DFT results

| Compound | Space group | Case | Functional | Remark | Result | experimental value |
|---|---|---|---|---|---|---|
| MoN (molybdenum mononitride) | P63/mmc | neutral vacancy on the Mo sublattice (site 2 of 2), 32-atom cell | r2SCAN meta-GGA | - | electronic DOS in a window of about ±0.4 eV centered on the Fermi energy 0.374 states/eV per atom | - |
| antiperovskite trisodium oxybromide | - | S on the Br site, 14.3% S | DFT (PBEsol) | - | M_tot per cell 1 μB; largest local magnetic moment (spin contribution) 0.220 μB | - |
| Li3As (lithium arsenide) | P6/mmm | neutral vacancy on the As sublattice, 32-atom cell, As-rich | DFT (PBE) | - | defect formation energy 3.7 eV | - |
| PtHf4S8TeSe | - | nanosheet | MACE-MPA-0 (machine-learned potential) | - | formation energy per atom -1.2 eV per atom | - |
| Pt2Nb(1 1 0) | Immm | 9.1 Å film | DFT-LDA | doubtful: it includes the strain energy of another functional's geometry | specific surface energy 2.5 J/m² | - |
| InGaPAs | P3m1 | (11-20) surface, 4.1 Å film | PW91 | - | E_vac − E_VBM 5.5 eV | - |
| Ge2SbGaTe5 | P3m1 | neutral Te vacancy (next to 6 Ge), 36-atom cell, from the pure elements | PET-MAD-S 1.6 (machine-learned potential) | doubtful: it includes the strain energy of another functional's geometry | defect formation energy 1.3 eV | - |
| ordered W0.5Mo0.5Sb(11-20) | P-6m2 | 3.6 Å film | DFT (PBE) | - | calculated E_gap 0.0 eV | - |
| Li (lithium) | Fm-3m | - | DFT (PBEsol) | - | a-axis lattice constant 4.322 Å; volumetric mass density 0.571 g/cc; mean NN distance 3.056 Å; mean interatomic distance between lithium and its 12 nearest neighbouring atoms 3.056 Å | a = 4.41 Å (fcc, 77 K), density 0.5445 g/cm³ (ccp, 78 K) |
| ordered WSe0.25Te1.75 | Cm | - | DFT (PBE) | - | calculated widest gap in the density of states around E_F 0.748 eV; calculated E_LUMO − E_HOMO 0.748 eV | - |
| Ba2SnO4 (barium orthostannate) | - | (001)-oriented slab, about 13 Å thick, with Sr for the outermost Ba | DFT-LDA | doubtful | z_max − z_min of the atomic positions 10.58 Å | - |
| ordered TiCl1.5Br1.5 | Cm | - | optB88-vdW | doubtful: it includes the strain energy of another functional's geometry | formation energy per atom -1.8 eV per atom | - |